DFT results

r2SCAN+rVV10 run on K4Na14Ba9O18 (space group No. 99) finished: shear modulus = 32 GPa, tensile modulus = 82 GPa
r2SCAN+rVV10 run on KSc3Te4 (space group No. 164) finished: shear modulus = 26 GPa, tensile modulus = 66 GPa